The reaction Ru(C6H6)(chd) → Ru(C6H6)* + chd (Ru(C6H6)(chd) = (benzene)(1,3-cyclohexadiene)ruthenium) at a full inhibitor layer of bis(dimethylamino)dimethylsilane (bound by SiMe2(NMe2)2 + H* → SiC4H12N* + C2H7N; 2.1 per nm²) on amorphous SiO2 with 4.1×10¹⁴ OH/cm² (1.45 nm² cell, gas at 10 Pa) was studied in transition-state theory on r²SCAN+rVV10 (remark: not checked against measurements; from a constrained structure, not a true saddle; includes a rearrangement of the surface; one patch of a glass that a learned potential made; the constraint may raise the top; the products lie above the transition state; the slab has a lower form; with estimated vibrations), where its common logarithm of the net per-site reaction rate in s⁻¹ at 150 °C, competition from other reactions ignored equals -38.2, its common logarithm of the net per-site reaction rate in s⁻¹ at 250 °C, competition from other reactions ignored equals -30.2 and its common logarithm of the net per-site reaction rate in s⁻¹ at 350 °C, competition from other reactions ignored equals -24.8.
An O atom (bonded to 2 In and 2 Zn; 3.41 Å from the defect) at interstitial H (charge +1; as a hydroxyl; nearest metals Zn at 2.5 Å, In at 2.8 Å, In at 2.8 Å, Ga at 3.0 Å and In at 3.1 Å) in amorphous InGaZnO4 quenched at 270 K/ps was studied in HSE06 on r²SCAN geometries (remark: such values missed their lab check; a learned potential made the glass), where its nuclear quadrupole coupling constant C_Q of ¹⁷O equals 2.94 MHz.